{"formula": "ZrSF2", "sg": "Pmma", "case": "(111) surface", "xc": "DFT (r2SCAN)", "E_surf [J/m²]": 0.50}
{"formula": "Mg2CdTe3", "sg": "Cc", "case": "(101) surface plane", "xc": "r2SCAN+rVV10", "E_surf [J/m²]": 0.44}
{"formula": "TiO2", "sg": "P-1", "case": "(101) surface plane", "xc": "DFT (r2SCAN)", "E_surf [J/m²]": 0.50, "experiment": "TiO2 (rutile, P42/mnm): mean surface energy 2.2 J/m² (calorimetry)"}
{"formula": "VPt8", "sg": "I4/mmm", "case": "(301) surface plane", "xc": "DFT (r2SCAN)", "E_surf [J/m²]": 1.83}
{"formula": "ZrTi2O6", "sg": "P1", "case": "(010) surface plane", "xc": "DFT (r2SCAN)", "E_surf [J/m²]": 1.10}
{"formula": "CsYbGaSe3", "sg": "Cmcm", "case": "(131) surface plane", "xc": "DFT (r2SCAN)", "E_surf [J/m²]": 0.37}
{"formula": "NaSnP", "sg": "R-3m", "case": "(0001) surface plane", "xc": "r2SCAN+rVV10", "E_surf [J/m²]": 0.50}
{"formula": "Re2PtN", "sg": "P-6m2", "case": "(0001) surface plane", "xc": "DFT (r2SCAN)", "E_surf [J/m²]": 0.98}
{"formula": "Lu6Sc5SiO17N", "sg": "Cm", "case": "(100) surface plane", "xc": "DFT (r2SCAN)", "E_surf [J/m²]": 1.22}
{"formula": "Hf2SiC", "sg": "P63/mmc", "case": "(10-10) surface plane", "xc": "DFT (r2SCAN)", "E_surf [J/m²]": 1.88}
{"formula": "Ag4HgGe2S7", "sg": "Cc", "case": "(010) surface plane", "xc": "DFT (r2SCAN)", "remark": "perhaps lowered by a distortion", "E_surf [J/m²]": 0.37}
{"formula": "Mg6GeO8", "sg": "Cmcm", "case": "(120) surface plane", "xc": "DFT (r2SCAN)", "E_surf [J/m²]": 1.02}
{"formula": "NaTh2S3", "sg": "R-3m", "case": "(0001) surface", "xc": "DFT (r2SCAN)", "E_surf [J/m²]": 0.57}
{"formula": "LaMg2Ru", "sg": "Cmcm", "case": "(023) surface", "xc": "DFT (r2SCAN)", "E_surf [J/m²]": 0.77}
{"formula": "half-Heusler TiNiSn", "case": "(110) surface plane, without spin polarization", "xc": "DFT (r2SCAN)", "E_surf [J/m²]": 2.03}
{"formula": "MnFe3Si4", "sg": "R3", "case": "(01-12) surface", "xc": "DFT (r2SCAN)", "E_surf [J/m²]": 1.91}
{"formula": "langasite-type Sr3Ga2Ge4O14", "case": "(11-21) surface plane", "xc": "DFT (r2SCAN)", "remark": "may be polar", "E_surf [J/m²]": 1.23}
{"formula": "ordered Mg0.2Zn0.8O", "sg": "Pna21", "case": "(100) surface plane", "xc": "DFT (r2SCAN)", "E_surf [J/m²]": 1.18}
{"formula": "ordered Hf0.5Ti0.5O2", "sg": "P2/c", "case": "(010) surface plane", "xc": "DFT (r2SCAN)", "E_surf [J/m²]": 1.97}
{"formula": "TaW2CoB3", "sg": "Cmcm", "case": "(113) surface plane", "xc": "DFT (r2SCAN)", "E_surf [J/m²]": 3.34}
{"formula": "MoB2O6", "sg": "Pmn21", "case": "(010) surface", "xc": "r2SCAN+U+rVV10", "E_surf [J/m²]": 0.47}
{"formula": "tetragonal CaTiO3 perovskite", "case": "(211) surface plane", "xc": "DFT (r2SCAN)", "E_surf [J/m²]": 1.24}
{"formula": "ScHf2N3", "sg": "P-3m1", "case": "(10-12) surface", "xc": "DFT (r2SCAN)", "E_surf [J/m²]": 1.64}
{"formula": "Ni3Ga2Si3", "sg": "R-3m", "case": "(10-17) surface plane, without spin polarization", "xc": "DFT (r2SCAN)", "E_surf [J/m²]": 1.25}